We ran a mean-field microkinetic model on rev-vdW-DF2 (worse than guessing on published processes) on thermal (plasma-free) ALD of Rh on Rh(111), RhF<sub>6</sub> + CH<sub>3</sub>CH<sub>2</sub>OH chemistry (doses: 10 Pa for 2 s then 100 Pa for 10 s, with 5 s purges) (remark: this model missed its lab check; saturation is unsure, as dense layers rebuild the surface; no growth of Rh, with solid RhF3 favoured; that may be false, as this functional puts deposition too far uphill) and found that its net Rh loading per cycle at T = 200 °C is 0.00 atoms/nm² and its net Rh loading per cycle at T = 300 °C is 0.00 atoms/nm².